First-principles data

wurtzite gallium(III) nitride, Ga-site K, charge state -1, total spin 1/2, point group approx. Cs
functional: DD-PBE0 on HSE06 geometries
net spin magnetization summed over all Ga sites: -0.01 electrons
net spin magnetization summed over all K sites: 0.04 electrons
net spin magnetization summed over all N sites: 0.97 electrons